Simulation summary

When the band of the Si-O stretch of OH bonded to Si (mixed with the motion of the slab's own bonds; the higher in wavenumber of 2 such; 2 modes per cell) at the reacting site after the step O-H* + SiMe2(NMe2)2 → O-SiMe(NMe2)2* + CH4 on α-cristobalite SiO2(101) with 4.9 single silanols per nm² (1.6 nm² cell) is calculated with rev-vdW-DF2 (remark: not checked against measurements; the product may have lower forms), the infrared intensity (per cell, field normal to the surface) is 54 km/mol.
We ran PBEsol on the band of the bend of GeH bonded to three Si (2 modes per cell) at the reacting site before the step I* + H* → HI(g) (at facing atoms of two dimer rows (Si-I and Ge-H)) on H/Si(001)-(2×1) (fully covered apart from the reacting sites) (cell area 2.4 nm²) (remark: not checked against measurements) and found that its infrared intensity (per cell, field normal to the surface) is 0.2 km/mol.
We ran PBEsol on the band of the O-H stretch of OH bonded to Ga (one mode per cell) at the reacting site before the step O-H* + WF6 → O-WF5* + HF on amorphous InGaZnO₄ with a surface OH density of 6.9 nm⁻² (cell area 1.2 nm²) (remark: not checked against measurements; one small patch, and a learned potential made the glass) and found that its infrared intensity (per cell, field normal to the surface) is 11 km/mol.
We ran r2SCAN+rVV10 on the band of the rock of CH3 bonded to Al (mixed with the bend of OH bonded to two Al; the lower in wavenumber of 2 such; one mode per cell) at the reacting site after the step O-SiMe3* + AlMe3 → O-AlMe2* + SiMe4 (earlier: SiMe3(NMe2) binds at O-H and loses NMe2 as HNMe2) on hydroxylated α-Al2O3(0001), with 15.3 bridging OH per nm² (1.4 nm² cell) (remark: not checked against measurements; the product may have lower forms; less sure, as it couples to atoms that were held) and found that its infrared intensity (per cell, field normal to the surface) is 9.6 km/mol.
When the band of the antisymmetric N-C stretch of CH3 bonded to N (mixed with the rock of CH3 bonded to N; 2 modes per cell) at the reacting site after the step N-H* + HfCp(NMe2)3 → N-Hf(C5H5)(NMe2)2* + HNMe2 on β-Si₃N₄(0001) with NH₂ and NH coverages of 6.0 and 6.0 nm⁻² (cell area 1.5 nm²) is calculated with r2SCAN+rVV10 (remark: not checked against measurements; the product may have lower forms), the infrared intensity (per cell, field normal to the surface) is 23 km/mol.
We ran PBEsol on the band of the wag of H bonded to B and Mo (2 modes per cell) at the reacting site after the step BH3 → BH2* + H* on pristine Mo(110) slab (cell area 1.1 nm²) (remark: not checked against measurements; the product may have lower forms) and found that its infrared intensity (per cell, field normal to the surface) is 0.0 km/mol.